At the LAK on r2SCAN geometries level, an O atom (bonded to 3 Ga and 1 Zn; 2.94 Å from the defect) at interstitial H (charge +1; as a hydroxyl; nearest metals Zn at 2.4 Å, Ga at 2.4 Å, Ga at 2.5 Å, Zn at 2.6 Å and Ga at 2.7 Å) in amorphous ternary oxide containing gallium and zinc in a mole ratio of 2 to 1 (remark: such values missed their lab check; a learned potential made the glass) shows a ¹⁷O quadrupolar coupling constant C_Q of 3.87 MHz.
At the DFT (r2SCAN) level, an O atom (bonded to 1 In and 3 Ga; 2.82 Å from the defect) at an O vacancy holding two H (charge +2; as one H on metal and a hydroxyl; the missing O was bonded to 2 In and 1 Ga; nearest metals Ga at 1.9 Å, In at 2.7 Å, Ga at 3.0 Å, Ga at 3.2 Å and In at 3.4 Å) in amorphous ternary oxide containing indium and gallium in a mole ratio of 1 to 2 (remark: such values missed their lab check; a learned potential made the glass) shows a ¹⁷O quadrupolar coupling constant C_Q of -2.08 MHz and an EFG asymmetry parameter η of 0.74.
At the ωB97X-D3(BJ) level, the gas-phase TiH₃Br···AlH₃ adduct formed prior to ligand exchange to TiH₄ and AlH₂Br (2S+1 = 1) shows an Al–Br distance (bond formed in the reaction) of 4.47 Å and a Mayer bond order (MBO) of the Al–Br bond created during the reaction of 0.00.
According to RPBE at r2SCAN's lattice, Al on Ge's site next to interstitial H in α-quartz GeO2 (space group P3121) (charge 0, C1 symmetry, local vibrational mode: the 2nd highest of 6, a bend or wag of H across its bond to O) has a wave number within the harmonic approximation of 1177 1/cm.
At the r2SCAN+rVV10 level, an m-ZrO₂ (-111) slab in vacuum (P21/c, 6 cation layers) (clean surfaces, 1 Be substituting for Zr and 1 O vacancy per 44 Å² cell, dopants in the subsurface (second) cation layer) (remark: not checked against measurements; includes a lasting rearrangement of the host; includes a move of the O vacancy to the surface) shows a solution energy per Be, taking up wurtzite BeO and giving off monoclinic ZrO₂ of 2.458 eV per Be and a doping-induced change in the vacuum level difference (dopant-side surface minus opposite surface) of -0.26 eV.
According to PBEsol ΔSCF on r2SCAN+rVV10 geometries, a Si atom (in Cl5Si2; bonded to 2 Cl and Si, and to O of the surface) of the adsorbed product of the step O-H* + Si2Cl6 → O-Si(SiCl3)Cl2* + HCl (SiCl3 = trichlorosilyl) on Si0.5Ge0.5(100), with OH on each dimer's Si and H on its Ge, on alternate sides of the row (coverage 0.82 per nm²) (remark: not checked against measurements; one random arrangement of the alloy; the product may have lower forms) has a Si 2p3/2 XPS chemical shift referenced to the Si atom bonded to Si and 3 Cl in the free Si₂Cl₆ molecule of -1.91 eV.
According to DFT (r2SCAN), Si-doped InAlP₂ (P-4m2, 3.12% of Al sites substituted, 3.4×10²⁰ cm⁻³) (ordered alloy, periodic dopants in charge state q = 0, undoped lattice parameters from r2SCAN, w/o SOC) (remark: not checked against measurements) has an EF − EC (rigid-band approximation, undoped host at the same electron concentration) of 0.182 eV and a N(EF) of the undoped host with rigid bands filled to the same electron concentration of 3.5e+21 per eV per cm³.
At the r2SCAN + T-matrix and Boltzmann transport level, a Mn-on-Sn substitution (MnSn) in cassiterite (tin dioxide) (neutral defect with 3 unpaired electrons, concentration 1 × 10²⁰ cm⁻³) (remark: this method missed its lab check; leaves out scattering by the defect's spin or reorientation) shows an average phonon-defect relaxation rate 1/τ at 1.5 THz, mass mismatch only of 0.22 ns⁻¹, an average phonon-defect relaxation rate 1/τ at 2 THz, mass mismatch only of 0.74 ns⁻¹, an average phonon-defect relaxation rate 1/τ at 3 THz, mass mismatch only of 4.6 ns⁻¹, an average phonon-defect relaxation rate 1/τ at 4 THz, mass mismatch only of 22 ns⁻¹, an average phonon-defect relaxation rate 1/τ at 6 THz, mass mismatch only of 43 ns⁻¹ and an average phonon-defect relaxation rate 1/τ at 8 THz, mass mismatch only of 36 ns⁻¹.
At the RPBE//rev-vdW-DF2 level, the CH₃CH₂CH₂C adsorbate on the Co/Si-terminated CoSi₂(110) facet (remark: the same calculation in rev-vdW-DF2 missed its lab check) shows an energy of formation from CH₄(g) and H₂(g) of 3.79 eV.
At the r2SCAN+rVV10 level, the reaction Al-O + HF → Al-F + H-O of one molecule with one Al-O bond in amorphous LaAlO3 (at one 1.79 Å bond picked as typical, with the attacked Al bonded to 4 O, and the leaving O to 2 Al and 1 La at angles of 93° and 126° to the bond) (remark: this method missed its lab check on reaction energies; a learned potential made the glass; other bonds change too; the search is unsure in glasses with a metal; the molecule falls apart with no barrier; the attacked bond doesn't fully break; includes a lasting rearrangement of the glass) shows a reaction energy relative to the gas-phase molecule and the pristine glass (negative = exothermic) of -0.83 eV.
At the DD-PBE0 level, a substitutional H on an O site in amorphous tin zinc oxide (Sn/Zn = 1/1) (remark: a learned potential made the glass; not checked against measurements; only 4 of 12 sites gave a value) shows a standard deviation over sites of the lowest single-hop migration barrier for H moving between metal atoms, charge state +1 of 0.48 eV.
According to r2SCAN+rVV10, the band of the Zr-N stretch of N bonded to two C and Zr (mixed with the rock of CH3 bonded to N; the higher in wavenumber of 2 such; one mode per cell) at the reacting site after the step O-SiMe3* + ZrCp(NMe2)3 → O-Zr(C5H5)(NMe2)2* + SiMe3(NMe2) (earlier: SiMe3(NMe2) binds at O-H and loses NMe2 as HNMe2) on α-cristobalite SiO2(101) with 4.9 single silanols per nm² (1.6 nm² cell) (remark: such values missed their lab check in r2SCAN+rVV10; the product may have lower forms) has a wave number (harmonic) of 547 1/cm and a harmonic frequency with H replaced by D of 491 1/cm.